Computed values

compound  symmetry  system  theory  remark  result
tetragonal dinickel silicide  P4/nmm, tetragonal  (100) slab, 11.9 Å thick layer  r2SCAN meta-GGA  -  surface energy per unit area 2.0 J/m2
tetragonal V6Ga2C  I4/mmm, tetragonal  (101) slab, 8.8 Å thick layer  r2SCAN+SOC  -  work function Φ 4.3 eV
tetragonal Ca3Pd2Au  P4/mmm, tetragonal  (110) slab, 7.4 Å thick layer  HSE06 hybrid DFT  -  theoretical band-gap energy 0.0 eV
tetragonal CaPbTi2O6  P4mm, tetragonal  neutral Pb on the Ca site, 40-atom supercell, referenced to the pure elements  DFT-LDA  doubtful: it includes the strain energy of another functional's geometry  energy of formation 4.2 eV
orthorhombic SrCaMnSe3  Cmcm, orthorhombic  Ag at the Mn position, 1 of 6 replaced  vdW-DF  not the ground state  net magnetic moment of the simulation cell (spin only) 24 μB; largest atomic spin magnetic moment 4.183 μB
monoclinic TeSe5  C2, monoclinic  -  rev-vdW-DF2  doubtful: the gap is so narrow that the bands may be inverted  electron effective mass m* 0.07 mₑ
CuAgCdSiTe4  C2  -  HSE06 hybrid DFT  -  volume per atom 30 Å^3/atom
hexagonal Mn3Fe3Ge2  P-6m2, hexagonal  Al at the Ge position (site 1 of 2), 1 of 6 replaced  PBEsol+DMFT  -  largest paramagnetic-state d-shell local moment at long times 2.730 μB; max. d-shell μ_inst 3.139 μB
FeZn  P4/mmm  (110) surface, 10.7 Å film  r2SCAN meta-GGA  -  mean nearest-neighbor separation 2.511 Å; height difference between the highest and lowest nuclei in the film 9.092 Å; shortest interatomic distance d_min 2.446 Å
CaHgO2  P63/mmc  (11-20) surface, 3.6 Å film  r2SCAN+D3(BJ)-ATM  -  valence band maximum below the vacuum level 5.6 eV
cubic LiPd2  Fd-3m, cubic  Ag at the Li position, 1 of 8 replaced  MS-PBEl  -  average DOS within approximately ±0.4 eV of the Fermi level 0.425 states/eV per atom
tetragonal SrAu2Ag2  I4/mmm, tetragonal  Pd at the Ag position, 1 of 10 replaced  DFT (PBEsol)  -  substitutional energy -0.2 eV
tetragonal KNaGdTaO5  P4/nmm, tetragonal  F at the O position (4-fold site), 1 of 20 replaced  r2SCAN meta-GGA  -  net magnetic moment of the simulation cell (spin only) 27 μB; largest atomic spin magnetic moment 6.888 μB
tetragonal Cu2HgSnTe4  I-42m, tetragonal  Zn at the Hg position, 1 of 4 replaced  PET-MAD-S 1.6 (machine-learned potential)  -  substitutional energy -0.7 eV
monoclinic YGaAl2N4  Pm, monoclinic  neutral missing N atom (next to 3 Al), 32-atom supercell, referenced to the pure elements  MACE-MPA-0 (machine-learned potential)  -  energy of formation 4.4 eV
tetragonal YZn2Al2  I4/mmm, tetragonal  -  r2SCAN meta-GGA  -  average DOS within approximately ±0.4 eV of the Fermi level 0.261 states/eV per atom